First-principles data

surface reaction cyclo[C(CH₃)(SiCl₂)CHCHCHCH]* → (MeCp)* + SiCl₂* on the Sc/Si-terminated ScSi(010) slab, axes labelled so that c < a < b by harmonic transition-state theory on RPBE//rev-vdW-DF2 (remark: the path may rise further; the barrier may be far too high, as the path may not begin at the reactant's lowest pose; only an estimate, as no saddle converged; further bonds break past the saddle) -> log10 of the forward rate constant in s⁻¹ (200 °C) 13.0, log10 of the forward rate constant in s⁻¹ (300 °C) 13.1, log10 of the forward rate constant in s⁻¹ (400 °C) 13.1, log10 of the backward rate constant in s⁻¹ (300 °C, per site at unit coverages) -0.2